{"compound": "barium silver gold oxide Ba₄AgAuO₆", "space_group": "Cmcm", "system": "Cl-for-O substitution (site 3 of 3), 1 in 12", "method": "r2SCAN", "energy of substitution [eV]": 1.61}
{"compound": "Mg2SiO4", "space_group": "Fddd", "system": "(010) surface, 9.3 Å film", "method": "r2SCAN+D3(BJ)", "electron affinity (EA) [eV]": 3.14}
{"compound": "Mg-Ga-Sn compound Mg₁₄GaSn", "space_group": "P6̄m2", "system": "neutral Mg interstitial, 32-atom cell, from the pure elements", "method": "HSE06", "remark": "doubtful: it includes the strain energy of another functional's geometry", "E_f [eV]": 1.51}
{"compound": "Ca₂AuO₂Br(112̄0) slab", "space_group": "R3̄m", "system": "9.4 Å film", "method": "r2SCAN+D4", "ionization energy [eV]": 4.30}
{"compound": "Mn-Re-Ir compound MnReIr₈", "space_group": "P4/m", "method": "WC", "magnetization M [Bohr magnetons per atom]": 0.26}
{"compound": "LuAu3", "space_group": "Pmmn", "method": "HSE06", "Debye characteristic temperature from elastic data [K]": 185.2}
{"compound": "V-Co-Os compound V₄Co₃Os", "space_group": "Im3̄m", "method": "HSE06", "density of electronic states g(E) within roughly 0.4 eV on either side of the Fermi level [states/eV per atom]": 0.401, "spin polarization near the Fermi level [%]": 68.55, "largest atomic spin magnetic moment [μ_B]": 1.804}
{"compound": "yttrium gold germanide Y₃Au₂Ge₄", "space_group": "C2/m", "system": "(110) surface, 8.0 Å film", "method": "HSE06", "density of electronic states g(E) within roughly 0.2 eV on either side of the Fermi level [states/eV per atom]": 0.144}
{"compound": "CsAu3S2", "space_group": "P-3m1", "system": "P substituting for S, 1 in 12", "method": "LDA", "theoretical largest gap near EF [eV]": 1.657, "theoretical energy separation between the highest filled and lowest empty states [eV]": 0.342}
{"compound": "titanium boride Ti₅B₆", "space_group": "Cmmm", "method": "r2SCAN", "a-axis lattice constant [angstrom]": 3.037, "b [angstrom]": 22.21, "lattice parameter c [angstrom]": 3.264}
{"compound": "barium tantalum oxide Ba₅Ta₄O₁₅", "space_group": "P3̄m1", "system": "Sc-for-Ta substitution (3-fold site), 1 in 4", "method": "r2SCAN", "net spin magnetization integrated over the cell [μ_B]": 2, "largest atomic spin magnetic moment [μ_B]": 0.633}
{"compound": "strontium lead telluride SrPb₂Te₃", "space_group": "P3̄m1", "system": "(112̄0) surface, 11.5 Å film", "method": "LDA", "ionization energy [eV]": 4.65}
{"compound": "indium aluminum selenide InAlSe₃", "space_group": "R3m", "system": "2D slab, 1 layer", "method": "LDA", "formation energy from the elements [eV/atom]": -0.62}
{"compound": "Hg3STe2", "space_group": "I-4m2", "system": "(100) surface, 8.9 Å film", "method": "HSE06", "theoretical band gap [eV]": 1.10}
{"compound": "Heusler FeCo₂Ge", "system": "Cu-for-Fe substitution, 1 in 8", "method": "r2SCAN+rVV10", "density of electronic states g(E) within roughly 0.4 eV on either side of the Fermi level [states/eV per atom]": 0.280, "spin polarization near the Fermi level [%]": 22.89, "net spin magnetization integrated over the cell [μ_B]": 41.01, "largest atomic spin magnetic moment [μ_B]": 3.075}
{"compound": "Mg₂Sc₆CO", "space_group": "Fm3̄m", "system": "Zn-for-Mg substitution, 1 in 6", "method": "vdW-DF2", "energy of substitution [eV]": -0.61}
{"compound": "Mg-Ni-Ga compound MgNi₄Ga₃", "space_group": "R3̄m", "method": "SevenNet-l3i5 (machine-learned potential)", "remark": "without LO-TO splitting", "ω_max(Γ) [1/cm]": 269}
{"compound": "Ta-Co-Al compound TaCo₆Al₅", "space_group": "Cmmm", "system": "(010) surface, 6.1 Å film", "method": "EAM (force field)", "surface energy [J/m2]": 1.23}
{"compound": "Mg₂GeO₄(010) slab", "space_group": "Pbam", "system": "4.5 Å film", "method": "HISS", "theoretical band gap [eV]": 5.41, "observed": "Mg2GeO4 (spinel, Fd-3m): optical gap 5.1 eV (film, spectroscopic ellipsometry)"}
{"compound": "V2Fe5Pt", "space_group": "C222", "method": "PBEsol", "remark": "doubtful", "density of electronic states g(E) within roughly 0.4 eV on either side of the Fermi level [states/eV per atom]": 1.207, "spin polarization near the Fermi level [%]": -25.83, "largest atomic spin magnetic moment [μ_B]": 1.930}
{"compound": "Cd4HgSSe4", "space_group": "Imm2", "system": "(100) surface, 8.6 Å film", "method": "vdW-DF2", "theoretical band gap [eV]": 0.97}
{"compound": "Mg-Y-Pt compound MgYPt₂", "space_group": "P4/mmm", "system": "(110) surface, 4.9 Å film", "method": "TM", "remark": "doubtful: it includes the strain energy of another functional's geometry", "surface energy [J/m2]": 1.30}
{"compound": "Cr2C", "space_group": "I4/mcm", "method": "PBEsol", "theoretical band gap [eV]": 0.00}
{"compound": "CdZnO2", "space_group": "Cm", "method": "PBEsol", "a-axis lattice constant [angstrom]": 22.77, "b [angstrom]": 3.369, "lattice parameter c [angstrom]": 5.949}